First-principles data

We ran rVV10 on a Cu_i^{0} center in ClCrS [Pmmn, No. 59] (supercell of 24 atoms) and found that its total magnetization of the cell is 25 μ_B and its largest single-site spin moment (m_max) is 2.936 μ_B.

When a Co_Al center in chalcopyrite AlCuS2 (1 out of 8) is calculated with DFT (r2SCAN), the total magnetization of the cell is 2 μ_B and the largest single-site spin moment (m_max) is 2.183 μ_B.

We ran vdW-DF2 on a Hf_Cu center in chalcopyrite CuGaSe2 [I-42d, No. 122] (1 out of 8) and found that its total magnetization of the cell is 0.946 μ_B and its largest single-site spin moment (m_max) is 0.324 μ_B.

When a Mg_Ag center in Ag3S3SeV [R3m, No. 160] (1 out of 12) is calculated with r2SCAN+rVV10, the total magnetization of the cell is 1 μ_B and the largest single-site spin moment (m_max) is 0.858 μ_B.

We ran DFT (PBEsol) on a Co_Cd center in CdIn2O4 [I4_1/amd, No. 141] (1 out of 4) and found that its total magnetization of the cell is 3.074 μ_B and its largest single-site spin moment (m_max) is 2.514 μ_B.

We ran r2SCAN+D3(BJ) on an Al_Se^{0} center (site 3 of 8) in AlGa2InSe4 [P3m1, No. 156] (supercell of 48 atoms) (remark: doubtful: the moment doesn't fit the electron count, so bands are partly filled on this k-mesh) and found that its total magnetization of the cell is 0.750 μ_B and its largest single-site spin moment (m_max) is 0.112 μ_B.

When an Al_W center in O3W [P-42_1m, No. 113] (1 out of 8) is calculated with r2SCAN+rVV10, the total magnetization of the cell is 3 μ_B and the largest single-site spin moment (m_max) is 1.150 μ_B.

When a Pt_Ni center in Al5Fe4Ni [P4/mmm, No. 123] (1 out of 4) is calculated with DFT (PBEsol) (remark: doubtful), the total magnetization of the cell is 9.196 μ_B.

When La substituting for Ba in Ba4SrAu2O8 [I4/mmm] (1 in 12) is calculated with optPBE-vdW (remark: doubtful), the total magnetization of the cell is 0.487 μ_B and the largest single-site spin moment (m_max) is 0.089 μ_B.

When a Pb_Ag center in AgBr3Rb2 [Pnma, No. 62] (1 out of 8) is calculated with DFT (r2SCAN), the total magnetization of the cell is 1 μ_B and the largest single-site spin moment (m_max) is 0.345 μ_B.

When an I_Se center (7-fold site) in Rb2Se4Sn2Sr [C2/m, No. 12] (1 out of 12) is calculated with r2SCAN+rVV10, the total magnetization of the cell is 1 μ_B and the largest single-site spin moment (m_max) is 0.270 μ_B.

When a neutral Mg vacancy in K2MgSnTe4 [I-42m] (32-atom cell) is calculated with MGGAC (remark: doubtful), the total magnetization of the cell is 2 μ_B.